First-principles data

Crystal	Space group	Case	Theory	Remark	Result
trigonal Ge3C	P3m1	-2.4% (10-10) biaxial strain	HSE06	-	density of electronic states g(E) within roughly 0.2 eV on either side of the Fermi level 0.097 states/eV per atom
trigonal Ga3InPSb3	P3m1	-	PBEsol	-	C33 115.5 GPa; C44 23.53 GPa; polycrystalline Poisson's ratio ν (Hill average) 0.277; HV (empirical estimate) 4.158 GPa; polycrystalline longitudinal sound velocity 4.074 km/s; speed of sound (shear waves, polycrystal) 2.263 km/s
monoclinic LuSbBr6	C2	-	MACE-MPA-0+D3(BJ) (machine-learned potential)	-	Voigt–Reuss–Hill shear modulus 5.79 GPa; isotropic Young's modulus in the Voigt–Reuss–Hill (VRH) scheme 14.43 GPa; polycrystalline Poisson's ratio ν (Hill average) 0.247
tetragonal VTa	P4/nmm	SL with (m, n) = (2, 2)	PET-OMAD-S (machine-learned potential)	-	atomic volume 15.4 A^3/atom
trigonal WZrHf2N4	P3m1	-	r²SCAN	-	calculated density 12.64 g/cm³; nearest-neighbor distance averaged over all atoms 2.203 Å; unit-cell edge length a 3.058 Å; lattice constant c 11.16 Å; mean W-site bond distance (CN = 6) 2.168 Å
tetragonal Al4NiSi	P4/mmm	-	HSE06	-	enthalpy of formation -0.27 eV per atom
hexagonal In2ZnPt	P6_3/mmc	-	PBEsol	-	lowest zone-center optical phonon frequency (negative if imaginary) 34.77 cm-1
NiAs-type CuSn	P6_3/mmc	+1.2% (10-10) biaxial strain	HSE03	doubtful: the k-mesh, or the interpolation on it, may be too coarse	density of electronic states g(E) within roughly 0.2 eV on either side of the Fermi level 0.289 states/eV per atom; avg. Fermi velocity vF 12.60 10⁵ m/s